Simulation summary

Sb1 Sn2 Te1 (R-3m) | r2SCAN+rVV10 | modulus of rigidity (G) 19 GPa | Young modulus 50 GPa
Lu1 O2 Sc1 (R-3m) | r²SCAN | modulus of rigidity (G) 60 GPa | Young modulus 157 GPa
N7 O2 Zr8 (P-3m1) | r²SCAN | modulus of rigidity (G) 96 GPa | Young modulus 235 GPa
At1 Cu1 Mn14 Se14 (I-4) | r²SCAN | modulus of rigidity (G) 14 GPa | Young modulus 39 GPa
In1 Mo1 Nb1 O7 (P-3) | r2SCAN+rVV10 | modulus of rigidity (G) 35 GPa | Young modulus 90 GPa
Al3 Co1 Ru3 V1 (R-3m) | r²SCAN | modulus of rigidity (G) 125 GPa | Young modulus 318 GPa
Na1 O3 Ru1 (P-31c) | r²SCAN | modulus of rigidity (G) 34 GPa | Young modulus 91 GPa
As1 Co1 Ti1 (Pnma) | r²SCAN | modulus of rigidity (G) 103 GPa | Young modulus 263 GPa
dinickel phosphide (Ni2P) (Fm-3m) | r²SCAN | modulus of rigidity (G) 62 GPa | Young modulus 169 GPa
Li1 Sb4 Te4 (P-3m1) | r2SCAN+D4 | modulus of rigidity (G) 16 GPa | Young modulus 41 GPa
C8 Ho1 Mo15 (P1) | r²SCAN | modulus of rigidity (G) 142 GPa | Young modulus 365 GPa
Co4 Fe3 Zn1 (R-3m) | r²SCAN | modulus of rigidity (G) 106 GPa | Young modulus 269 GPa
SrAl3 (P63/mmc) | r²SCAN | modulus of rigidity (G) 36 GPa | Young modulus 89 GPa
MoZnGa2 (I4/mmm) | r²SCAN | modulus of rigidity (G) 107 GPa | Young modulus 261 GPa
Bi1 Cs1 Mg1 (P4/nmm) | r2SCAN+rVV10 | modulus of rigidity (G) 11 GPa | Young modulus 28 GPa
Co4 Cu1 Ga3 Ni4 O16 (P-4m2) | r²SCAN | modulus of rigidity (G) 86 GPa | Young modulus 227 GPa
As3 Co1 Mn2 (R-3m) | r²SCAN | modulus of rigidity (G) 49 GPa | Young modulus 127 GPa
Cu7 Ir1 Pd12 Pt12 (P4/mmm) | r²SCAN | modulus of rigidity (G) 68 GPa | Young modulus 185 GPa
ReSeS (F-43m) | r2SCAN+rVV10 | modulus of rigidity (G) 61 GPa | Young modulus 152 GPa
Ba1 Ge3 Mg5 (Cmcm) | r²SCAN | modulus of rigidity (G) 33 GPa | Young modulus 80 GPa
As2 W7 (I4/mmm) | r²SCAN | modulus of rigidity (G) 54 GPa | Young modulus 136 GPa
ThCr2Si2-type BaNi2As2 | r²SCAN | modulus of rigidity (G) 28.7 GPa | Young modulus 75.7 GPa
Cs2SnF4 (Pnma) | r²SCAN | modulus of rigidity (G) 11 GPa | Young modulus 29 GPa
Ni4 V3 (I4/mmm) | r²SCAN | modulus of rigidity (G) 90 GPa | Young modulus 238 GPa
Cu2 O4 Tl1 (I4_1/a) | r2SCAN+U+rVV10 | modulus of rigidity (G) 57 GPa | Young modulus 154 GPa
Ca2 Pd2 Sb1 (Immm) | r²SCAN | modulus of rigidity (G) 30 GPa | Young modulus 80 GPa
In2 Mo1 O6 (P321) | r²SCAN | modulus of rigidity (G) 59 GPa | Young modulus 159 GPa
Al2 Be1 N4 Si1 (Pna2_1) | r²SCAN | modulus of rigidity (G) 150 GPa | Young modulus 367 GPa
As2 Ir2 Se1 Te1 (P2_1) | r2SCAN+rVV10 | modulus of rigidity (G) 105 GPa | Young modulus 260 GPa
Ga1 Ni1 Sc2 (Fm-3m) | r²SCAN | modulus of rigidity (G) 42 GPa | Young modulus 111 GPa
Cs16W7O29 (P1) | r²SCAN | modulus of rigidity (G) 7 GPa | Young modulus 19 GPa
N6 Tb5 Zr1 (C2/m) | r²SCAN | modulus of rigidity (G) 137 GPa | Young modulus 331 GPa